DFT results

Q: What does r2SCAN+D3(BJ) give for C10H8N6 (space group P2_1/c, monoclinic) (+2.25% shear deformation between [100] and [010]) (remark: doubtful)?
A: The hole effective mass mh* harmonically averaged over directions is 3.254 m_e.

Q: What does mBEEF give for ordered Cd0.5Hg0.5Te0.75S0.25 (space group P1, triclinic) (under uniaxial strain of -1% in the [001] direction)?
A: The E(ε) − E(0) is 0.303 meV atom⁻¹ and the uniaxial normal stress (compression negative) is -0.258 GPa.